Computed values

Mg2SSe [P4/mmm], [110] axis strained uniaxially by -1.5%
functional: DFT (r2SCAN)
hole effective mass (harmonic mean over directions): 0.458 m_0
strain energy Es: 1.721 meV atom⁻¹
stress along the uniaxial loading direction (positive for tension): -1.946 GPa